Simulation summary

| formula | symmetry | theory | result | expt. |
|---|---|---|---|---|
| In2S3 | C2/m, monoclinic | HSE06 | calculated density 4.657 g/cc; mean nearest-neighbor separation 2.566 Å; a 6.573 Å; cell length b 11.39 Å; c-axis length 6.600 Å; conventional-cell β 109.8 ° | In2S3 (I41/amd): density 4.63 g/cm³ |
| InAl3BAs5 | R3m | r2SCAN | a 3.961 Å; c-axis length 49.00 Å; calculated density 4.349 g/cc; mean nearest-neighbor separation 2.369 Å | - |